trimolybdenum silicide (Pm-3n), solute Al atoms, element-rich limits at μi = μi(pure element) or where a vacancy formation energy reaches zero, other compounds neglected; RPBE on r²SCAN geometries (remark: the same calculation in r2SCAN missed its lab check; this route is in doubt); equilibrium activation energy of diffusion by Mo vacancies, from its most stable site (Mo-rich): 5.83 eV; equilibrium activation energy of diffusion by Mo vacancies, from its most stable site (Si-rich): 3.79 eV